{"formula": "bare Ir(111)", "case": "surface Ir atom (bonded to 9 Ir, and to Cl of the adsorbate; 0.1 Å above the adsorbate-free surface's top heavy atom; one of 4 alike) beside intact adsorbed SnCl4, coverage 0.98 per nm²", "xc": "r2SCAN+rVV10", "remark": "partly dissociated, with a bond stretched by over 18%; at best metastable, as a reacted form is lower", "shortest Ir–Ir bond length [Å]": 2.69, "longest Ir-Ir bond distance [Å]": 2.77, "d(Ir–Cl_ads) [Å]": 2.38}